Simulation summary

[r2SCAN+rVV10] Ni3TeO6 in R3: crystal cohesive energy = 4.66 eV atom⁻¹
[G0W0 from r2SCAN] chalcopyrite ZnGeAs₂, on the r2SCAN structure: calculated min. direct gap = 1.05 eV [experiment: band gap = 1.15 eV (chalcopyrite, at Γ)]